Simulation summary

Measurements on O2Sn (P42/mnm) find an electron affinity of 5 eV. DFT-r2SCAN gives rutile O₂Sn(100) (11.9 Å slab) an EA of 6.50 eV. DFT (LDA) gives PbS₄W(001) (I4₁/a) (11.6 Å slab) an EA of 5.30 eV. HSE06@PBE predicts that the (010) surface of SrSiN2 (P21/c) (3.6 Å film) has an EA of 1.47 eV. DFT-r2SCAN predicts that the (010) surface of SnSiO4 (Cmmm) (12.9 Å film) has an EA of 5.37 eV. DFT-PBE gives AlGaInSb₃(112̄0) (P3m1) (4.5 Å slab) an EA of 3.78 eV. HSE06@PBE gives a thin (110)-oriented layer of BP (roughly 10 Å in thickness, outermost P sites occupied by As) an EA of 4.35 eV. DFT-PBEsol predicts that a neutral Te vacancy in a sheet of WSeTe (36-atom cell) (remark: doubtful) has an EA of 4.28 eV. Measurements on AlN (phase not stated) find an electron affinity of 1.9 eV (clean surface, approximate). DFT-PBE predicts that the (11-20) surface of layered hexagonal AlN (P63/mmc) (13.2 Å film) has an EA of 2.53 eV. DFT-PBE predicts that Cd₂S₃Zn(100) (I4̄m2) (8.1 Å slab) has an EA of 4.21 eV. In the lab, N4Si3 (amorphous) shows an electron affinity of 2.1 eV. SCAN gives beta-N₄Si₃(0001) (7.3 Å slab) an EA of 3.81 eV. RPBE predicts that GaInN₂(112̄0) (P3m1) (8.4 Å slab) has an EA of 4.18 eV. vdW-DF-C09 predicts that Ba₃GaN₃(0001) (P6₃/m) (11.4 Å slab) has an EA of 1.65 eV. DFT-r2SCAN predicts that Al₂AsP(112̄0) (R3m) (9.9 Å slab) has an EA of 4.62 eV. DFT-PBE gives the (11-20) surface of Ga2Al2As3Sb (R3m) (4.2 Å film) an EA of 3.67 eV. DFT-PBE gives HfO₄Zr(100) (I4̄m2) (4.0 Å slab) an EA of 2.85 eV. PW91 gives the (010) surface of LaBa2TaO6 (C2/m) (9.1 Å film) an EA of 2.50 eV. HSE06@PBE gives Al₃AsP₂(010) (Imm2) (17.8 Å slab) an EA of 4.23 eV. DFT-PBE predicts that the (010) surface of InAlN2 (Pmc21) (11.6 Å film) has an EA of 4.19 eV. HSE06@PBE predicts that a 2D form of 1T-SSeSn (1-layer slab) (remark: doubtful) has an EA of 5.13 eV. DFT-PBEsol gives Bi₂Mg₂Sr(112̄0) (P3̄m1) (7.2 Å slab) an EA of 3.72 eV. RPBE gives chalcopyrite BeN₂Si(110) (I4̄2d) (10.1 Å slab) an EA of 3.54 eV. DFT-PBEsol gives the (11-20) surface of TaSi2C3 (P3m1) (6.3 Å film) an EA of 4.20 eV. PBE+D3(BJ) predicts that S₃SeSn₂(110) (Imm2) (5.2 Å slab) has an EA of 4.58 eV. DFT-PBEsol predicts that Cd₂SeTe(112̄0) (P3m1) (9.1 Å slab) has an EA of 4.19 eV.